Simulation summary

ScVNi3Pt3 [P63/mmc]; r2SCAN; formation energy: -0.6 eV/atom
HgICl [Pmc21]; r2SCAN+D4; formation energy: -0.6 eV/atom
Tl3HgBr5 [I4/mcm]; r2SCAN+rVV10; formation energy: -0.8 eV/atom
tetragonal diplatinum silicide; r2SCAN+rVV10; formation energy: -0.8 eV/atom [experiment: formation enthalpy = -213 kJ/mol (298 K)]
ScGeH [Pnma]; r2SCAN; formation energy: -0.6 eV/atom
Zn2MnBa2As2O2 [I4/mmm]; r2SCAN; formation energy: -1.6 eV/atom
ScSrHO2 [P4/mbm]; r2SCAN; formation energy: -2.7 eV/atom
CsAuF4 [I-4m2]; r2SCAN; formation energy: -1.9 eV/atom
SnMgK2I6 [P312]; r2SCAN+rVV10; formation energy: -1.2 eV/atom
SrBa2TeO6 [R-3]; r2SCAN+rVV10; formation energy: -2.6 eV/atom
GeSi4C5 [I-4]; r2SCAN; formation energy: -0.2 eV/atom
RhTi3B4 [Pmmm]; r2SCAN; formation energy: -1.0 eV/atom
ordered HgIn2Se0.5S3.5 [R3m]; r2SCAN; formation energy: -0.6 eV/atom
Sc7Na3S12 [C2/m]; r2SCAN; formation energy: -2.1 eV/atom
Li2NiMnO4 [I-4m2]; r2SCAN+U; formation energy: -1.9 eV/atom
NbSnCuS5 [P21/m]; r2SCAN+rVV10; formation energy: -0.7 eV/atom
Be2ScC2 [I4/mmm]; r2SCAN; formation energy: -0.2 eV/atom
Hg2BiHoO6 [R-3]; r2SCAN; formation energy: -1.5 eV/atom
ScOI (scandium oxyiodide) [R-3m]; r2SCAN+D4; formation energy: -2.7 eV/atom
SrCsAsS4 [Pnma]; r2SCAN+rVV10; formation energy: -1.2 eV/atom
Ta2SrN4 [P2/m]; r2SCAN; formation energy: -1.3 eV/atom
BC2N [Amm2]; r2SCAN+rVV10; formation energy: -0.5 eV/atom
NaNbO3 [Pnma]; r2SCAN; formation energy: -2.7 eV/atom [experiment: NaNbO3 (orthorhombic, Pbcm): formation enthalpy = -1287 kJ/mol (298 K)]
ordered WBSe2.5S0.5 [P3m1]; rev-vdW-DF2; formation energy: -0.4 eV/atom